First-principles data

r2SCAN+rVV10 run on TlGaO2 (C2) finished: formation enthalpy = -1.61 eV per atom
Meep, on r2SCAN run on Sc4Ru2ZnAl (P4/mmm) finished: WGP ER (λ = 365 nm) = 37.7 dB, wire grid polarizer transmission (365 nm) = 64 %
r²SCAN run on MoTc4Si3 (I4/mcm) finished: magnetic moment = 0.00 μB/atom
r²SCAN run on tetragonal Zr₄ScC₄O (I4/m) finished: G-modulus = 169 GPa, Young's modulus E = 402 GPa